Computed values

At the r²SCAN level, LaCe2Pd4Ge2Si2 in Immm shows a Ge 4p partial density of states at the Fermi level per eV per Ge atom of 0.47 and a Si 3p partial density of states at the Fermi level per eV per Si atom of 0.53.
According to r2SCAN+rVV10, C6H10Cu4I4N8S2 in P-1, triclinic has a H 1s orbital occupancy per atom of 0.6, an occupied H 1s band center relative to the valence band maximum of -6.94 eV, a S 3p orbital occupancy per atom of 3.8, an occupied S 3p band center relative to the valence band maximum of -4.33 eV, an I 5p orbital occupancy per atom of 5.5 and an occupied I 5p band center relative to the valence band maximum of -2.81 eV.
According to r²SCAN, Mg2Ti3O8 in C2/m has a hole effective mass perpendicular to the bc plane of 0.86 m0, a c-axis hole mass m_h,c of 2.9 m0 and a b-axis hole effective mass of 3.1 m0.
At the r2SCAN+rVV10 level, UZrSe4 in C2/m shows a U 6d orbital occupancy per atom of 2.4, a U 5f orbital occupancy per atom of 2.9, an occupied U 5f band center relative to the Fermi level of -1.13 eV, a Zr 4d orbital occupancy per atom of 2.6, a Se 4p orbital occupancy per atom of 4.4 and an occupied Se 4p band center relative to the Fermi level of -2.99 eV.
At the HSE06 level, Ti6ON2 in P-31m shows a calculated band gap of 0.0 eV.
According to r²SCAN, Sr2PdSi2 in C2/m, monoclinic has a plasma frequency of 2.62 eV, a root-mean-square Fermi velocity of 3.38 ×10⁵ m/s, a λ × ρ_0 of 27.1 ×10⁻¹⁶ Ω m², a plasma frequency along the direction where it is lowest of 1.05 eV, a maximum plasma frequency of 3.26 eV and a resistivity × MFP along the best axis of 19.4 ×10⁻¹⁶ Ω m².
At the r²SCAN level, ScOsB2 in Pnma, orthorhombic shows a C_abs/V of a small sphere in water (400–700 nm) of 12 μm²/μm³ and a C_abs/V of a small sphere in water (700–1350 nm) of 3.8 μm²/μm³.
According to r²SCAN, MgBe2F6 in C2/c, monoclinic has a mean atomic volume of 11 Å³ per atom.
At the r²SCAN level, CoPd3Pt4 in I4/mmm shows a D_calc of 16.3 g/cm^3.
According to r2SCAN+rVV10, Rb3K2InBr6 in C2/m, monoclinic has a hull distance of 22 meV/atom, an E_coh of 3.08 eV/atom and a D_calc of 3.42 g/cm^3.
According to r²SCAN, Nb2RuSi2 in C2/m has a mean Bader basin volume V_Bader of Nb of 14.7 Å^3, a mean Bader basin volume V_Bader of Ru of 17.6 Å^3 and a mean Bader basin volume V_Bader of Si of 14.4 Å^3.
At the r²SCAN level, Mn2RhIr in I4/mmm, tetragonal shows a plasma frequency of 4.78 eV, a root-mean-square Fermi velocity of 4.32 ×10⁵ m/s, a λ × ρ_0 of 9.80 ×10⁻¹⁶ Ω m², a plasma frequency along the direction where it is lowest of 3.76 eV, a maximum plasma frequency of 5.22 eV and a resistivity × MFP along the best axis of 8.36 ×10⁻¹⁶ Ω m².
According to r2SCAN+rVV10, SrLa2Se3 in Immm, orthorhombic has a magnitude of C_Q(La) of 3.74 MHz and a highest-frequency La NQR line of 0.746 MHz.
According to r²SCAN, Ba2UOsO8 in P-1 has a non-SOC r2SCAN band gap of 0.65 eV.
At the r²SCAN level, YScHf2P4 in P2/m, monoclinic shows a density of states at the Fermi energy including spin-orbit interaction of 0.36 per eV per atom and a cohesive energy E_c including the spin-orbit interaction of 5.80 eV/atom.
According to r²SCAN, Ra3Pb(SO4)4 in Pm, monoclinic has an O 2p orbital occupancy per atom of 5.0 and an occupied O 2p band center relative to the valence band maximum of -2.50 eV.